Relaxed structures from a DFT study of the aqueous equilibrium [Ti(H2O)6]³⁺ + HPO4²⁻ ⇌ [Ti(H2PO4)(OH)(H2O)4]⁺ + H2O; ligand, in any protonation state: phosphate

They can include metastable forms and fragments. Learned potentials proposed many of the starting structures.

A dissolved species (11 H, 9 O, 1 P and 1 Ti atoms, charge +1, doublet), relaxed in B3LYP-D4 in a continuum of water:
22
pbc="F F F"
Ti 0.397 0.054 -0.437
O 0.173 -1.22 0.911
P -0.978 -1.651 1.918
O -2.277 -1.664 1.15
O -0.578 -2.848 2.708
O -1.084 -0.347 2.901
O -1.639 -0.287 -0.964
O 0.225 1.724 -1.747
O 0.965 -1.189 -2.009
O 2.407 0.546 -0.231
O -0.106 1.524 1.061
H -2.203 0.497 -1.066
H 1.874 -1.267 -2.343
H -0.723 2.225 0.794
H -0.599 1.912 -2.226
H 2.717 1.383 0.153
H -0.464 -0.383 3.65
H 0.364 -1.42 -2.736
H -0.505 1.092 1.851
H 3.123 0.193 -0.785
H 0.957 1.956 -2.343
H -2.048 -0.832 -0.213

A dissolved species (11 H, 9 O, 1 P and 1 Ti atoms, charge +1, doublet), relaxed in B3LYP-D4 in a continuum of water:
22
pbc="F F F"
Ti 0.175 0.723 -0.731
O 1.238 -0.738 0.24
P 1.161 -1.259 1.661
O 0.976 -0.255 2.751
O 2.473 -2.138 1.848
O -0.075 -2.288 1.613
O 1.533 1.779 -1.359
O 0.232 -0.442 -2.577
O -1.413 1.903 -1.508
O -1.488 -0.669 -0.345
O -0.13 1.622 1.151
H 2.658 -2.412 2.763
H -0.42 -2.553 2.483
H 1.684 2.248 -2.192
H -0.538 -1.011 -2.741
H 0.374 0.055 -3.399
H -1.999 1.562 -2.203
H -1.96 2.458 -0.928
H -1.324 -1.369 0.318
H -2.372 -0.313 -0.164
H 0.2 1.091 1.924
H -0.987 2.006 1.395

A dissolved species (9 H, 8 O, 1 P and 1 Ti atoms, charge +1, doublet), relaxed in B3LYP-D4 in a continuum of water:
19
pbc="F F F"
Ti -0.048 -0.183 -0.247
O -1.426 1.127 0.17
P -1.21 1.186 1.735
O -0.642 2.646 2.083
O -2.425 0.988 2.561
O -0.063 0.154 1.836
O 1.537 -1.554 0.007
O -1.248 -1.88 -0.117
O -0.314 -0.274 -2.302
O 1.481 1.191 -0.594
H 0.182 2.875 1.619
H 2.434 -1.253 0.231
H 1.401 -2.409 0.449
H -1.224 -2.494 0.636
H -1.58 -2.372 -0.887
H -0.947 -0.847 -2.766
H 0.082 0.326 -2.956
H 2.217 1.333 0.024
H 1.791 1.44 -1.481

A dissolved species (9 H, 8 O, 1 P and 1 Ti atoms, charge +1, doublet), relaxed in B3LYP-D4 in a continuum of water:
19
pbc="F F F"
Ti -0.884 0.486 -0.317
O 1.039 -0.075 -0.184
P 1.834 -1.366 0.016
O 1.02 -2.54 0.445
O 3.053 -1.049 0.993
O 2.597 -1.745 -1.322
O -1.463 0.553 -2.032
O -2.419 1.091 0.956
O -0.103 2.395 0.065
O -1.363 -1.436 0.328
H 2.798 -0.708 1.869
H 3.146 -1.04 -1.708
H -0.968 0.722 -2.85
H -3.149 0.525 1.258
H -2.663 2.014 1.136
H 0.786 2.655 -0.226
H -0.644 3.2 0.115
H -0.575 -2.038 0.466
H -2.042 -1.643 0.99

A dissolved species with 12 outer waters (35 H, 21 O, 1 P and 1 Ti atoms, charge +1, doublet), relaxed in B3LYP-D4 in a continuum of water:
58
pbc="F F F"
Ti 1.717 0.889 -1.595
O 2.649 -0.487 -0.36
P 2.209 -1.08 0.966
O 1.58 -0.113 1.934
O 3.455 -1.813 1.577
O 1.146 -2.21 0.552
O 3.19 1.946 -1.996
O 2.046 -0.468 -3.188
O 0.305 1.909 -2.792
O -0.09 -0.409 -1.224
O 1.189 1.931 0.136
H 3.384 -2.067 2.567
H 0.471 -2.464 1.257
H 3.75 1.852 -2.781
H 1.948 -1.421 -2.916
H 1.433 -0.332 -3.947
H 0.016 1.411 -3.593
H -0.501 2.322 -2.382
H 0.118 -1.158 -0.628
H -0.904 0.013 -0.85
H 1.285 1.387 0.953
H 0.517 2.643 0.313
O -2.439 0.649 -0.293
H -2.343 1.492 -0.808
H -3.063 0.099 -0.793
O -0.069 0.125 -4.834
H -0.2 0.179 -5.792
H -0.58 -0.656 -4.514
O -0.998 -1.969 -3.343
H -0.809 -1.392 -2.567
H -1.913 -2.271 -3.23
O -4.225 2.057 1.475
H -4.829 1.465 1.95
H -3.7 1.469 0.892
O -0.697 -2.657 2.367
H -1.435 -3.234 2.116
H -1.051 -1.73 2.375
O -1.875 2.676 2.83
H -1.514 1.762 2.773
H -2.787 2.565 2.473
O 3.321 -2.482 4.054
H 3.514 -1.718 4.619
H 2.39 -2.751 4.283
O -0.636 3.791 0.732
H -0.313 4.681 0.942
H -1.095 3.449 1.552
O -1.823 2.962 -1.525
H -1.46 3.432 -0.731
H -2.447 3.568 -1.951
O -1.133 0.02 2.213
H -1.536 0.188 1.338
H -0.155 0.035 2.065
O 1.522 -3.01 -2.366
H 0.602 -2.956 -2.693
H 1.441 -2.915 -1.399
O 0.8 -3.293 4.591
H 0.409 -2.856 5.363
H 0.212 -3.057 3.835

A dissolved species with 12 outer waters (35 H, 21 O, 1 P and 1 Ti atoms, charge +1, doublet), relaxed in B3LYP-D4 in a continuum of water:
58
pbc="F F F"
Ti 0.5 0.82 -0.58
O 1.573 -0.623 0.375
P 1.54 -1.132 1.813
O 1.259 -0.06 2.836
O 2.887 -1.901 2.093
O 0.437 -2.267 1.876
O 1.942 1.986 -1.017
O 0.7 -0.242 -2.391
O -1.08 1.912 -1.465
O -1.125 -0.452 0.01
O 0.158 1.837 1.262
H 3.716 -1.426 1.736
H -0.212 -2.25 2.688
H 2.165 2.711 -0.412
H 0.11 -1.038 -2.471
H 0.532 0.297 -3.216
H -1.68 1.346 -2.016
H -1.651 2.335 -0.78
H -0.976 -1.189 0.622
H -2.086 -0.222 0.041
H 0.432 1.269 2.027
H -0.778 2.119 1.375
O 0.67 -0.846 5.373
H 0.348 -0.09 5.886
H 0.949 -0.473 4.499
O 4.952 -0.639 1.167
H 4.725 -0.202 0.303
H 5.706 -1.218 0.975
O 0.361 1.273 -4.571
H -0.522 1.672 -4.568
H 0.974 1.998 -4.281
O -0.487 -3.765 -0.36
H -0.128 -3.287 0.417
H -1.219 -4.295 -0.009
O -1.184 -2.172 3.827
H -1.787 -1.442 3.545
H -0.625 -1.764 4.532
O -2.699 0.094 -2.692
H -3.094 0.176 -3.573
H -2.207 -0.76 -2.689
O -3.715 0.297 -0.157
H -3.611 0.237 -1.137
H -4.449 -0.291 0.076
O -2.459 2.57 0.806
H -2.985 3.35 1.04
H -3.097 1.842 0.637
O -1.105 -2.229 -2.54
H -0.942 -2.789 -1.737
H -1.046 -2.83 -3.298
O 2.173 3.008 -3.533
H 2.098 2.68 -2.6
H 1.917 3.942 -3.495
O 4.333 0.609 -1.176
H 4.221 -0.05 -1.878
H 3.463 1.079 -1.131
O -2.696 -0.021 2.993
H -3.144 -0.171 2.145
H -2.053 0.678 2.795
